Simulation summary

gas-phase insertion reaction of SiH2 with TaI5 giving Ta(SiH2I)I4 by ωB97X-D3(BJ) (remark: the bond is only partly broken in the product) → Hirshfeld charge at the Ta center of the product 0.24 e, Hirshfeld charge at the Si center of the product 0.13 e